Calculated properties

[DFT (r2SCAN)] Cs2CrO3 [Cmcm, orthorhombic]: formation energy = -1.99 eV/atom
[DFT (r2SCAN)] Mg3AsP [P3m1]: magnetic moment = 0.00 μB/atom
[PBEsol+DMFT at 600 K with a fixed double counting, paramagnetic] Mn5B2P [I4/mcm], double counting: fixed, kelvin: 600: paramagnet's gap by DMFT = 0.0 eV, paramagnet's largest lasting local moment along one axis by DMFT = 1.5 μB, largest instantaneous local moment along one axis by DMFT = 2.36 μB
[r2SCAN+rVV10] AlSeI [Pmn21]: magnetic moment = 0.00 μB/atom
[G0W0 with the Bethe-Salpeter equation (from r2SCAN)] MgH(BH4) [I212121]: energy of the lowest direct exciton by G0W0 and the Bethe-Salpeter equation = 5.96 eV, theoretical binding energy of the exciton that the optical gap counts = 1.80 eV
[DFT-PBE] CaRh2Al2 [P-3m1, trigonal]: formation energy = -0.48 eV/atom
[r2SCAN+rVV10] Cs2HfBi2 [Ibam, orthorhombic]: volume = 47.7 Å³/atom
[DFT (r2SCAN)] BaLu2S4 [Cmcm, orthorhombic]: density = 5.92 g/cm³, cohesive energy = 5.61 eV/atom [experiment: BaLu2S4 (CaFe2O4 type, Pnma): density = 5.99 g/cm³ (X-ray density)]
[DFT (r2SCAN)] KGdO2 [R-3m, rhombohedral]: largest atomic moment = 6.86 μB, magnetisation = 0.00 T, lead of parallel spins over the best other order = -4 meV per magnetic atom
[DFT (r2SCAN)] Li2BeH4 [P2_1/c, monoclinic]: density = 0.69 g/cm³, energy above competing phases = 12 meV/atom, cohesive energy = 2.67 eV/atom
[r2SCAN+U] CaMoO3 [P2_1/c, monoclinic]: largest atomic moment = 1.10 μB, magnetisation = 0.00 T, lead of parallel spins over the best other order = -35 meV per magnetic atom
[DFT (r2SCAN)] TlSr2O3Br [P-6m2, hexagonal]: energy to give off O2 = 2.77 eV per molecule, mass that the first step gives off as O2 = 3.2 %
[DFT-PBE] Np2Rh10As7 [I4/mmm, tetragonal]: density = 10.48 g/cm³, energy above competing phases = 24 meV/atom, cohesive energy = 5.15 eV/atom, states at Fermi level = 0.65 per eV per atom
[r2SCAN+U] Co2(PO4)F [C2/m, monoclinic]: density = 3.80 g/cm³, energy above competing phases = 44 meV/atom
[DFT (r2SCAN)] chalcopyrite ZnSnAs2: magnetic moment = 0.00 μB/atom
[DFT-PBE] ReAlSi [I4mm, tetragonal]: volume = 13.7 Å³/atom